Calculated properties

formula; system; method; remark; result
aqueous cleavage of the Si-Si bond of Si(OH)3-SiH2CH3 (a cluster model of carbon-doped silicon) by F⁻; with 3 extra explicit water molecules and 1 M etchant, via an associative route; PBE0-D3(BJ)/SMD//B3LYP-D4; "this method missed its lab check; in ωB97M-V/SMD it lies below a neighboring minimum, so is no barrier from that side"; ΔG(TS3, H transfer) vs. separated reactants at 25 °C 44.4 kJ mol⁻¹
Zr–N bond scission in Zr(OH)3-NHZr(OH)3 (oxidized Zr nitride surface cluster) by aqueous H2O2 with retention of the O–O bond; with 3 extra explicit water molecules and 1 M etchant, route where the new group first attaches to the metal; ωB97M-V/C-PCM//B3LYP-D4; "this method missed its lab check; in ωB97M-V/SMD it lies below a neighboring minimum, so is no barrier from that side; includes the metal's uptake of water; the metal may hold too few waters; forms with a further bridge, which can be much lower, were left out"; ΔG(TS3, H transfer) vs. separated reactants at 25 °C -204.0 kJ mol⁻¹
oxidation of the Ga–P bond in Ga(OH)2(H2O)-PH2 (a cluster model of GaP) by aqueous H2O2 in the presence of H3O⁺; 3 extra explicit H2O, preassociated etchant at 1 mol/L, multistep oxidation; ωB97M-V/C-PCM//B3LYP-D4; "this method missed its lab check; probably too high, as this functional overestimates saddles with a long O-O bond; includes the metal's uptake of water; the metal may hold too few waters"; G_rel(TS3) referenced to separated reactants, P-O bond making, Ga-P and O-O bond breaking plus H transfer, 25 °C 50.2 kJ mol⁻¹
water-induced splitting of the Si–N linkage of SiF3-NHSiH3 (a molecular model of silicon nitride) in aqueous media; 1 further explicit water, in pure water, associative path; r²SCAN-D4/SMD//B3LYP-D4; "this method missed its lab check; no saddle was found, so a constrained structure stands in for it"; ΔG(TS3, Si–N cleavage) vs. separated reactants at 25 °C -13.3 kJ mol⁻¹
aqueous-phase hydrolysis of the Si-N linkage by water in the SiF3-N(CH3)2 cluster representing SiCN; model with 3 extra explicit waters, reacting associatively in pure water; ωB97M-V/SMD//B3LYP-D4; "this method missed its lab check; in ωB97M-V/SMD it lies below a neighboring minimum, so is no barrier from that side"; G(TS3, 2 H transfers) − ΣG(isolated reactants) at 25 °C 24.3 kJ mol⁻¹
aqueous GaF2(H2O)-NHGa(OH)2(H2O) + HF2⁻ reaction (Ga–N cleavage, GaN cluster model); with 3 extra explicit water molecules and 1 M etchant, route where the new group first attaches to the metal; r²SCAN-D4/SMD//B3LYP-D4; "this method missed its lab check; no saddle was found, so a constrained structure stands in for it; includes the metal's uptake of water; the metal may hold too few waters; forms with a further bridge, which can be much lower, were left out"; ΔG(TS3, Ga–N cleavage) vs. separated reactants at 25 °C 9.3 kJ mol⁻¹
HCl-induced splitting of GaCl2(H2O)-SbH2 (GaSb model cluster) at its Ga–Sb bond under aqueous conditions; microsolvated by 3 additional H2O, c(preassociated etchant) = 1 mol/L, entering ligand first adds to the metal center; r²SCAN-D4/SMD//B3LYP-D4; "this method missed its lab check; the vibrations don't confirm a saddle; includes the metal's uptake of water; the metal may hold too few waters"; ΔG(TS3, Ga–Sb cleavage) vs. separated reactants at 25 °C 41.1 kJ mol⁻¹
H3PO4-induced splitting of YF2(H2O)-OY(OH)2(H2O) (Y2O3 model cluster) at its Y–O bond under aqueous conditions; with 3 extra explicit water molecules and 1 M etchant, route where the new group first attaches to the metal; PBE0-D3(BJ)/SMD//B3LYP-D4; "this method missed its lab check; in ωB97M-V/SMD it lies below a neighboring minimum, so is no barrier from that side; includes the metal's uptake of water; the metal may hold too few waters; forms with a further bridge, which can be much lower, were left out"; ΔG(TS3, Y–O cleavage) vs. separated reactants at 25 °C -124.6 kJ mol⁻¹
the aqueous cleavage of the Ge-O bond of Ge(OH)2F-OSiH3 (a cluster model of SiGe's oxide) by OH⁻; 3 further explicit waters, etchant at 1 mol/L, associative path; PBE0-D3(BJ)/SMD//B3LYP-D4; "this method missed its lab check; in ωB97M-V/SMD it lies below a neighboring minimum, so is no barrier from that side"; G(TS3, 2 H transfers) − ΣG(isolated reactants) at 25 °C -1.7 kJ mol⁻¹
the aqueous cleavage of the Si-Ge bond of Si(OH)F2-GeH3 (a cluster model of SiGe) by water; 3 further explicit waters, in pure water, associative path; ωB97M-V/SMD//B3LYP-D4; "this method missed its lab check; in ωB97M-V/SMD it lies below a neighboring minimum, so is no barrier from that side"; G(TS3, 2 H transfers) − ΣG(isolated reactants) at 25 °C 51.1 kJ mol⁻¹
aqueous cleavage of the Si-Si bond of SiH2(NH2)-SiH3 (a cluster model of silicon-rich nitride) by water; model with 3 extra explicit waters, reacting associatively in pure water; LC-ωPBE-D3(BJ)/SMD//B3LYP-D4; "this method missed its lab check; in ωB97M-V/SMD it lies below a neighboring minimum, so is no barrier from that side"; ΔG(TS3, H transfer) vs. separated reactants at 25 °C 59.1 kJ mol⁻¹
In-O bond breaking in In(OH)2(H2O)-OZn(OH)(H2O)2 by aqueous HF2⁻, as a cluster model of an oxide of In, Ga, Zn or Sn (IGZO, ITO and the like); with 3 extra explicit water molecules and 1 M etchant, route where the new group first attaches to the metal; LC-ωPBE-D3(BJ)/SMD//B3LYP-D4; "this method missed its lab check; includes the metal's uptake of water; the metal may hold too few waters; forms with a further bridge, which can be much lower, were left out"; G(TS3, 2 H transfers) − ΣG(isolated reactants) at 25 °C -15.9 kJ mol⁻¹
breaking of the Ti-O bond by HCl(aq) in titanium silicate modeled as the cluster Ti(OH)3-OSi(OH)3; microsolvated by 3 additional H2O, c(preassociated etchant) = 1 mol/L, entering ligand first adds to the metal center; ωB97M-V/SMD//B3LYP-D4; "this method missed its lab check; the vibrations don't confirm a saddle; includes the metal's uptake of water; the metal may hold too few waters; forms with a further bridge, which can be much lower, were left out"; ΔG(TS3, Ti–O cleavage) vs. separated reactants at 25 °C -2.5 kJ mol⁻¹
the aqueous cleavage of the Si-O bond of SiF3-OSiH3 (a cluster model of SiO2) by HF; 4 further explicit waters, etchant at 1 mol/L, associative path; ωB97M-V/C-PCM//B3LYP-D4; "this method missed its lab check; in ωB97M-V/SMD it lies below a neighboring minimum, so is no barrier from that side"; ΔG(TS3, H transfer) vs. separated reactants at 25 °C 15.5 kJ mol⁻¹
aqueous-phase hydrolysis of the Si-Ge linkage by water in the SiF3-Ge(SiH3)3 cluster representing SiGe; model with 3 extra explicit waters, reacting associatively in pure water; LC-ωPBE-D3(BJ)/SMD//B3LYP-D4; "this method missed its lab check; in ωB97M-V/SMD it lies below a neighboring minimum, so is no barrier from that side"; ΔG(TS3, H transfer) vs. separated reactants at 25 °C 46.4 kJ mol⁻¹
aqueous reaction Si(NH2)2(OH)-NHSiH3 + F⁻ (Si–N cleavage, SiN_x cluster model); with 6 extra explicit water molecules and 1 M etchant, via an associative route; LC-ωPBE-D3(BJ)/SMD//B3LYP-D4; "this method missed its lab check; in ωB97M-V/SMD it lies below a neighboring minimum, so is no barrier from that side"; TS3 free energy vs. free reactants (H transfer with Si-N bond rupture, 25 °C) 39.2 kJ mol⁻¹
H3PO4-induced splitting of Ga(OH)2(H2O)-PH2 (GaP model cluster) at its Ga–P bond under aqueous conditions; with 6 extra explicit water molecules and 1 M etchant, route where the new group first attaches to the metal; ωB97M-V/SMD//B3LYP-D4; "this method missed its lab check; in ωB97M-V/SMD it lies below a neighboring minimum, so is no barrier from that side; includes the metal's uptake of water; the metal may hold too few waters"; ΔG(TS3, Ga–P cleavage) vs. separated reactants at 25 °C -27.0 kJ mol⁻¹
the aqueous cleavage of the Si-H bond of SiH(GeH3)2-H (a cluster model of SiGe) by OH⁻ with N(CH3)4⁺; 3 further explicit waters, etchant at 1 mol/L, its parts already together, associative path; ωB97M-V/SMD//B3LYP-D4; "this method missed its lab check; in ωB97M-V/SMD it lies below a neighboring minimum, so is no barrier from that side"; ΔG(TS3, H transfer) vs. separated reactants at 25 °C 48.5 kJ mol⁻¹
H3O⁺-mediated Si–N hydrolysis in the SiN_x cluster model SiF3-N(SiH3)2 in aqueous acid; with 2 extra explicit water molecules and 1 M etchant, via an associative route; DLPNO-CCSD(T)/CBS//B3LYP-D4 plus ωB97M-V/SMD solvation; "this method missed its lab check; in ωB97M-V/SMD it lies below a neighboring minimum, so is no barrier from that side"; ΔG(TS3, H transfer) vs. separated reactants at 25 °C 41.7 kJ mol⁻¹
aqueous TaO(OH)2-OTaO(OH)2 + HF2⁻ reaction (Ta–O cleavage, Ta2O5 cluster model); no additional explicit H2O molecules, 1 mol/L etchant, path in which the incoming group first binds to the metal; PBE0-D3(BJ)/SMD//B3LYP-D4; "this method missed its lab check; no saddle was found, so a constrained structure stands in for it; includes the metal's uptake of water; the metal may hold too few waters; with so few waters the separated reactants lie too high, so the etchant seems too reactive; forms with a further bridge, which can be much lower, were left out"; ΔG(TS3, Ta–O cleavage) vs. separated reactants at 25 °C -51.8 kJ mol⁻¹
HF-induced splitting of Si(GeH3)(OH)2-GeH3 (SiGe model cluster) at its Si–Ge bond under aqueous conditions; with 2 extra explicit water molecules and 1 M etchant, via an associative route; ωB97M-V/SMD//B3LYP-D4; "this method missed its lab check; in ωB97M-V/SMD it lies below a neighboring minimum, so is no barrier from that side"; G(TS3, 2 H transfers) − ΣG(isolated reactants) at 25 °C 49.2 kJ mol⁻¹
aqueous Ge(OGeH3)2(OH)-OGeH3 + HF2⁻ reaction (Ge–O cleavage, GeO2 cluster model); with 3 extra explicit water molecules and 1 M etchant, via an associative route; r²SCAN-D4/SMD//B3LYP-D4; "this method missed its lab check; no saddle was found, so a constrained structure stands in for it"; ΔG(TS3, Ge–O cleavage) vs. separated reactants at 25 °C 25.4 kJ mol⁻¹
acid attack by aqueous H3O⁺ that hydrolyzes the Si-O bond of the Si oxynitride model cluster Si(NH2)(OH)2-OSiH3; with 3 extra explicit water molecules and 1 M etchant, via an associative route; ωB97M-V/SMD//B3LYP-D4; this method missed its lab check; ΔG(TS3, H transfer) vs. separated reactants at 25 °C 10.4 kJ mol⁻¹
aqueous cleavage of the Si-Si bond of Si(OH)3-Si(OH)3 (a cluster model of silicon) by F⁻; with 3 extra explicit water molecules and 1 M etchant, via an associative route; PBE0-D3(BJ)/SMD//B3LYP-D4; "this method missed its lab check; in ωB97M-V/SMD it lies below a neighboring minimum, so is no barrier from that side"; ΔG(TS3, H transfer) vs. separated reactants at 25 °C 34.6 kJ mol⁻¹